Calculated properties

PBEsol gives Nb5Se4 [I4/m] (+1.5% uniaxial strain along [100]) a cell volume per atom of 18.4 Å3/atom.
HSE06 gives monoclinic BaSrAg₂Au₂Sn₂Se₈ [P2, no. 3] (-1% (001) biaxial strain) an a of 6.944 Å, a unit-cell edge length b of 8.172 Å, a c lattice constant of 8.169 Å, a density ρ of 6.115 g/cm³, an average nearest-neighbor distance ⟨dNN⟩ of 2.590 Å and a shortest Se nearest-neighbour distance of 2.439 Å.
LDA gives CaInAlSe4 [I-4] (remark: doubtful: it relaxed to a cell whose proportions differ from the given one's by over 8%) a hole eff. mass (directional harmonic avg.) of 1.002 mₑ.
PBEsol gives Zr3TiC2Ga2 [P3m1] (on the lattice of Zr3TiC2Sn2) a K0 of 102 GPa.
PBEsol predicts that rhombohedral YScIn₂N₄ [R3m, no. 160] (+1% (0001) biaxial strain) has a cell volume per atom of 12.8 Å3/atom.
PBEsol gives Si5CSn4 [R3m] (+1% biaxial strain in the (11-20) plane) an electronic density of states near the Fermi level (within about 0.2 eV) of 0.104 states/eV per atom, a strain energy per atom of 2.050 meV/atom and a mean in-plane stress σ∥ (positive = tensile) of 1.436 GPa.
r2SCAN+D3(BJ) predicts that As8Te3 [R-3m] (at 0.5 GPa) has a dilatation ΔV/V of -1.366 %.
PBEsol gives monoclinic Mg₂Zn₄Se₅Te [Cm, no. 8] (+2% biaxial strain parallel to (100), zero out-of-plane strain) an electron effective mass of 0.11 mₑ.